At the PBEsol on rescaled r2SCAN geometries level, an isolated [001] nanowire with a diameter of 0.82 nm, made of HfSi2 [Cmcm] (12-atom Hf4Si8 repeat unit, axial transport at 300 K) (remark: not checked against measurements; functionals differ widely on its moments) shows a G_ball of 3.66 G₀, a ballistic conductance per unit area of 0.538 ×10¹⁵ S/m², a Sharvin conductance per unit area relative to the bulk value of 1.28 and a bulk-normalized conductivity (CRTA, same τ as bulk) of 0.564.